Task: estimate the LDA result for MgCa3PAsI2 in Pm, No. 6.
Answer: energy relative to the composition-weighted average of Ca4PAsI2 and Mg4PAsI2 in their P2/m forms -15.26 meV/atom

Task: estimate the N12 result for Mg2Ca2PAsI2 in P2/m, No. 10 (remark: doubtful: it includes the strain energy of another functional's geometry).
Answer: energy relative to the composition-weighted average of Ca4PAsI2 and Mg4PAsI2 in their P2/m forms 2.851 meV/atom